transition-state theory on rev-vdW-DF2//r2SCAN+rVV10 gives butylsilane adsorbed on methylated amorphous SiO2 (a model of SiOCH), with 2.8 Si-CH3 and 1.4 OH per nm² (1.45 nm² cell) (remark: not checked against measurements; one patch of a glass that a learned potential made; the slab may have a lower form) a log10 of the first-order rate constant for molecular desorption in s⁻¹ at 150 °C of 12.0.